DFT results

compound; space group; method; maximum site-projected spin moment [μB]
trigonal Ba3NbFe2O9; P-3m1; HSE03; 3.973